Simulation summary

| Compound | Symmetry | Method | Computed smallest direct gap [eV] |
|---|---|---|---|
| In2Te5 (indium telluride) | I4/m, no. 87 | revM06 | 3.225 |
| Mg2CdZn2O5 | R-3m | DFT-HSE06 | 3.185 |